Calculated properties

Compound	Symmetry	System	Theory	Remark	Result
Ti2ZrSe5Te	No. 156	+3% equibiaxial strain in (0001)	rev-vdW-DF2	doubtful: the average over energy may be far from the value at the Fermi level itself, and can even change the other way	D(E) averaged from about 0.2 eV below to about 0.2 eV above EF 0.312 states/eV per atom
Sc5Sb4Te	I4/m	-	SOGGA	-	D(E) averaged from about 0.2 eV below to about 0.2 eV above EF 0.271 states/eV per atom
TiVGe	No. 139	-	PBEsol	-	D(E) averaged from about 0.2 eV below to about 0.2 eV above EF 0.577 states/eV per atom
In3Al2N4Sb	No. 160	3 GPa	LDA	-	D(E) averaged from about 0.2 eV below to about 0.2 eV above EF 0.168 states/eV per atom
ordered RuGe0.4Si0.6	No. 10	-	LDA (VWN)	-	D(E) averaged from about 0.2 eV below to about 0.2 eV above EF 0.173 states/eV per atom
Mo	No. 225	-	HSE06	-	D(E) averaged from about 0.2 eV below to about 0.2 eV above EF 0.975 states/eV per atom; average Fermi velocity 6.716 10⁵ m/s
FeCo3Si2	No. 12	2.5 GPa	HSE12s	-	D(E) averaged from about 0.2 eV below to about 0.2 eV above EF 0.093 states/eV per atom; spin polarisation near the Fermi level 88.42 %; largest on-site spin moment 3.419 μ_B
YGe2	No. 141	+1% equibiaxial strain in (001)	PBEsol	-	D(E) averaged from about 0.2 eV below to about 0.2 eV above EF 0.330 states/eV per atom; strain energy Es 1.979 meV atom⁻¹; average in-plane stress (σxx + σyy)/2 (tensile > 0) 1.483 GPa
Cr2NiB2	No. 71	-	r2SCAN-L	-	D(E) averaged from about 0.2 eV below to about 0.2 eV above EF 0.582 states/eV per atom
BaAuP	No. 119	-	HSE06	-	D(E) averaged from about 0.2 eV below to about 0.2 eV above EF 0.084 states/eV per atom; shear modulus (VRH average) 30.70 GPa; Hill Young's modulus EH 78.87 GPa; second-order elastic constant C11 102.8 GPa; second-order elastic constant C12 41.00 GPa; second-order elastic constant C13 33.32 GPa
TaCoNiAl5	No. 25	constrained to the TaNbNiAl5 lattice	r2SCAN	-	D(E) averaged from about 0.2 eV below to about 0.2 eV above EF 0.466 states/eV per atom; shear modulus (VRH average) 61.97 GPa; Hill Young's modulus EH 153.3 GPa; νH 0.237; aggregate compressional wave velocity VP 5.512 km/s; aggregate shear-wave velocity VS 3.236 km/s
Zr2MgN	No. 63	-	PBEsol	-	D(E) averaged from about 0.2 eV below to about 0.2 eV above EF 0.545 states/eV per atom; shear modulus (VRH average) 66.28 GPa; Hill Young's modulus EH 164.8 GPa; νH 0.243; aggregate compressional wave velocity VP 6.044 km/s; aggregate shear-wave velocity VS 3.521 km/s
PuPt3	Pm-3m	-	PBEsol	doubtful	D(E) averaged from about 0.2 eV below to about 0.2 eV above EF 3.308 states/eV per atom; spin polarisation near the Fermi level -32.87 %; largest on-site spin moment 0.127 μ_B
Ti2CoMg	No. 216	constrained to the Mn2CoMg lattice	PBEsol+SOC	-	D(E) averaged from about 0.2 eV below to about 0.2 eV above EF 1.083 states/eV per atom; largest on-site spin moment 0.738 μ_B; maximum magnitude of the site-projected orbital moment 0.017 μ_B
PdHgIn4	No. 123	-	LDA+SOC	-	D(E) averaged from about 0.2 eV below to about 0.2 eV above EF 0.357 states/eV per atom
Ti3V2Co3	Immm	-	r2SCAN	-	D(E) averaged from about 0.2 eV below to about 0.2 eV above EF 0.603 states/eV per atom; spin polarisation near the Fermi level 44.73 %; largest on-site spin moment 1.345 μ_B
Fe2PtB2	No. 127	constrained to the Fe2NiB2 lattice	LDA	-	D(E) averaged from about 0.2 eV below to about 0.2 eV above EF 0.919 states/eV per atom; spin polarisation near the Fermi level -8.11 %; largest on-site spin moment 0.196 μ_B
WHf2Se3Te3	No. 8	4 GPa	optB88-vdW	-	D(E) averaged from about 0.2 eV below to about 0.2 eV above EF 0.472 states/eV per atom
SrAu5Zn	I-4m2	-	BLYP	doubtful: the k-mesh, or the interpolation on it, may be too coarse	D(E) averaged from about 0.2 eV below to about 0.2 eV above EF 0.346 states/eV per atom
Cu3AsS4	No. 121	-	LDA	-	D(E) averaged from about 0.2 eV below to about 0.2 eV above EF 0.122 states/eV per atom
Rh	-	(110) biaxial strain, ε∥ = +2%, ε⊥ = 0	r2SCAN	-	D(E) averaged from about 0.2 eV below to about 0.2 eV above EF 1.360 states/eV per atom; average Fermi velocity 5.917 10⁵ m/s; strain energy Es 22.31 meV atom⁻¹; average in-plane stress (σxx + σyy)/2 (tensile > 0) 12.17 GPa
CoIr3	No. 221	+2.4% equibiaxial strain in (001)	PBEsol+SOC	-	D(E) averaged from about 0.2 eV below to about 0.2 eV above EF 1.458 states/eV per atom; average Fermi velocity 3.520 10⁵ m/s
BaRuO3	P63mc	+1.5% biaxial strain in the (10-10) plane	r2SCAN	-	D(E) averaged from about 0.2 eV below to about 0.2 eV above EF 0.661 states/eV per atom; strain energy Es 3.307 meV atom⁻¹; average in-plane stress (σxx + σyy)/2 (tensile > 0) 2.712 GPa
Ir4AgCu	No. 38	[010] axis strained uniaxially by +1.2%	vdW-DF2	-	D(E) averaged from about 0.2 eV below to about 0.2 eV above EF 1.274 states/eV per atom